Simulation summary

1. TiO2 [P6_222, #180]: SevenNet-l3i5+D3(BJ) (machine-learned potential) total-energy difference E − E_P3121 10.04 meV per atom
2. Se [Pm-3m, #221]: PBE+D3(BJ) (remark: doubtful) total-energy difference E − E_P3121 101.5 meV per atom